Al3BP3As (Pmm2), (001) in-plane biaxial strain of -1% by DFT (r2SCAN) -> lowest optical phonon at the zone centre (negative if imaginary) 97.13 cm⁻¹, mean lattice thermal conductivity at 300 K 37.09 W/(m K), mean lattice thermal conductivity at 300 K with a single isotope of each element 37.23 W/(m K)
ScZn2SbO6 (R3) by DFT (r2SCAN) -> lowest optical phonon at the zone centre (negative if imaginary) 101.8 cm⁻¹, mean electronic relative permittivity 4.224, long-wavelength refractive index (mean over directions) 2.055, birefringence (extraordinary less ordinary index) -0.032
Sr2GeO4 (P2_1/m), at 6 GPa by r2SCAN+D3(BJ)-ATM -> lowest optical phonon at the zone centre (negative if imaginary) 43.01 cm⁻¹, mean electronic relative permittivity 3.213, long-wavelength refractive index (mean over directions) 1.793
cinnabar CdTe, biaxially strained by +2.4% in the (10-10) plane, cell otherwise fixed by DFT (r2SCAN) -> lowest optical phonon at the zone centre (negative if imaginary) 24.10 cm⁻¹
ZrRhPdAg (Pmmm) by DFT (r2SCAN) -> lowest optical phonon at the zone centre (negative if imaginary) 121.8 cm⁻¹
BaFe2C2 (I4/mmm), (001) in-plane biaxial strain of -1.5% by DFT-PBEsol -> lowest optical phonon at the zone centre (negative if imaginary) 93.00 cm⁻¹
BaZn3In (I4mm) by hybrid DFT (HSE06) -> lowest optical phonon at the zone centre (negative if imaginary) 41.86 cm⁻¹
Li2MgHfSe4 (P2/m) by DFT-PBEsol -> lowest optical phonon at the zone centre (negative if imaginary) 50.15 cm⁻¹